SrSnTa$_{2}$O$_{7}$ in No. 46
functional: HSE06
energy of formation: -2.67 eV/atom

BaNi$_{3}$Ir$_{2}$O$_{12}$ in No. 147
functional: r2SCAN
volume: 11.8 Å³/atom

BaSb2 in P6/mmm
functional: r²SCAN+rVV10
energy of formation: -0.78 eV/atom

YMnCo$_{4}$ in No. 216
functional: revTPSS
largest atomic moment: 3.72 μB
magnetisation: 1.38 T
size of the spin polarisation at Fermi level: 81 %
lead of parallel spins over the best other order: 74 meV per magnetic atom

Mg$_{2}$NBr in No. 166
functional: r2SCAN
density: 3.88 g/cm³
energy above competing phases: 78 meV/atom
cohesive energy: 3.53 eV/atom

Ti$_{3}$CdC$_{2}$ MAX phase
functional: r2SCAN
shear modulus: 89.6 GPa
Young's modulus: 224 GPa

TlMg$_{2}$OsO$_{6}$ in No. 163
functional: HSE06
net moment: 0.00 μB/atom

K$_{2}$Na$_{3}$B$_{3}$ in No. 115
functional: r2SCAN
energy of formation: -0.01 eV/atom